Calculations on the strontium aluminum germanide SrAl2Ge2 (space group I4/mmm, no. 139) with DFT-r2SCAN yield a density of 4.26 g/cc, an energy above the convex hull of competing phases of 78 meV atom⁻¹, an E_coh per atom of 3.76 eV atom⁻¹ and a density of states at the Fermi energy of 0.12 per eV per atom.

With DFT-r2SCAN, we obtain for Rb4AgAu4Zn (space group C2/m) a density of 6.52 g/cc, an E_coh per atom of 2.30 eV atom⁻¹ and a density of states at the Fermi energy of 0.25 per eV per atom.

With r²SCAN+U, we obtain for the cadmium gallium vanadium oxide Cd3Ga12V2O24 (space group P1, no. 1) a density of 6.03 g/cc and an energy above the convex hull of competing phases of 85 meV atom⁻¹.

With DFT-r2SCAN, we obtain for Ag2ZnSiS4 (space group Pc) a density of 4.36 g/cc, an energy above the convex hull of competing phases of -15 meV atom⁻¹ and an E_coh per atom of 3.58 eV atom⁻¹. When it is measured, the density is 4.366 g/cm³ (monoclinic, calculated from X-ray cell).

Calculations on the rubidium tungsten molybdenum telluride Rb2W3Mo3Te6 (space group P-6, no. 174) with r²SCAN+rVV10 yield a density of 7.61 g/cc, an energy above the convex hull of competing phases of -2 meV atom⁻¹ and an E_coh per atom of 4.77 eV atom⁻¹.

Calculations on the Cs-Sr-Bi compound CsSrBi (space group P6_3/mmc, no. 194) with r²SCAN+rVV10 yield a density of 5.91 g/cc and an E_coh per atom of 2.59 eV atom⁻¹.

With DFT-r2SCAN, we obtain for the rubidium sodium manganese fluoride Rb2NaMnF6 (space group I4/mmm, no. 139) a density of 4.01 g/cc, an energy above the convex hull of competing phases of -32 meV atom⁻¹ and an E_coh per atom of 4.15 eV atom⁻¹.

With DFT-PBE, we obtain for the magnesium chromium oxide MgCr2O7 (space group C2, no. 5) a density of 1.20 g/cc, an energy above the convex hull of competing phases of 38 meV atom⁻¹ and an E_coh per atom of 5.08 eV atom⁻¹.

Calculations on CaMg3CdTe5 (space group R3m) with DFT-r2SCAN yield a density of 3.98 g/cc, an energy above the convex hull of competing phases of 75 meV atom⁻¹ and an E_coh per atom of 3.02 eV atom⁻¹.

Calculations on NaSb3O8 (space group P2, no. 3) with DFT-r2SCAN yield a density of 6.12 g/cc, an energy above the convex hull of competing phases of 22 meV atom⁻¹ and an E_coh per atom of 4.20 eV atom⁻¹.

Calculations on the tin iridium selenide Sn3Ir2Se3 (space group R-3, no. 148) with DFT-PBE yield a density of 8.56 g/cc, an energy above the convex hull of competing phases of 80 meV atom⁻¹, an E_coh per atom of 4.38 eV atom⁻¹ and a density of states at the Fermi energy of 0.01 per eV per atom. In the lab, Sn3Ir2Se3 (rhombohedral, R-3) shows a density of 9.054 g/cm³ (calculated from X-ray cell).

Calculations on D022 VNi3 with DFT-r2SCAN yield a density of 8.68 g/cc, an energy above the convex hull of competing phases of -48 meV atom⁻¹, an E_coh per atom of 4.88 eV atom⁻¹ and a density of states at the Fermi energy of 0.55 per eV per atom.

With DFT-r2SCAN, we obtain for the Y-Os-Ir compound YOs2Ir3 (space group P6/mmm, no. 191) a density of 16.76 g/cc, an energy above the convex hull of competing phases of 399 meV atom⁻¹, an E_coh per atom of 6.99 eV atom⁻¹ and a density of states at the Fermi energy of 0.80 per eV per atom.

Calculations on the manganese oxide MnO (space group Pmmn, no. 59) with r²SCAN+U yield a density of 5.37 g/cc and an energy above the convex hull of competing phases of -100 meV atom⁻¹. As measured, MnO (Fm-3m) has a density of 5.45 g/cm³ (298 K).

Calculations on TeAtI (space group Fmm2) with r²SCAN+rVV10 yield a density of 6.32 g/cc and a density of states at the Fermi energy of 0.121 per eV per atom.

With DFT-r2SCAN, we obtain for GdRe4GeSi (space group P2/m, no. 10) a density of 14.54 g/cc, an energy above the convex hull of competing phases of 13 meV atom⁻¹, an E_coh per atom of 6.49 eV atom⁻¹ and a density of states at the Fermi energy of 0.42 per eV per atom.

With r²SCAN+U, we obtain for the potassium nickel palladium fluoride K2NiPdF6 (space group P4/nbm, no. 125) a density of 4.24 g/cc and an energy above the convex hull of competing phases of 5 meV atom⁻¹.

With DFT-r2SCAN, we obtain for ZnAlPSe (space group Pmc2_1, no. 26) a density of 3.83 g/cc, an energy above the convex hull of competing phases of 46 meV atom⁻¹ and an E_coh per atom of 3.50 eV atom⁻¹.

Calculations on the iron ruthenium silicide FeRuSi2 (space group Fm-3m, no. 225) with DFT-PBE yield a density of 7.55 g/cc, an energy above the convex hull of competing phases of 72 meV atom⁻¹, an E_coh per atom of 5.70 eV atom⁻¹ and a density of states at the Fermi energy of 0.13 per eV per atom.

Calculations on the copper nickel oxide CuNiO2 (space group C2/m, no. 12) with r²SCAN+U yield a density of 6.65 g/cc.

Calculations on TlMgPS4 (space group I-4) with r²SCAN+rVV10 yield a density of 3.78 g/cc, an energy above the convex hull of competing phases of 66 meV atom⁻¹ and an E_coh per atom of 3.59 eV atom⁻¹.

Calculations on the sodium tin oxide Na2SnO2 (space group C2/m, no. 12) with DFT-PBE yield a density of 3.56 g/cc, an energy above the convex hull of competing phases of 42 meV atom⁻¹ and an E_coh per atom of 3.71 eV atom⁻¹.

Calculations on Cs2MnCl4F2 (space group I4/mmm, no. 139) with r²SCAN+U+rVV10 yield a density of 3.51 g/cc and an energy above the convex hull of competing phases of 31 meV atom⁻¹.

With r²SCAN+rVV10, we obtain for CuAuI2 (space group Cmme) a density of 7.37 g/cc, an energy above the convex hull of competing phases of 44 meV atom⁻¹ and an E_coh per atom of 2.81 eV atom⁻¹.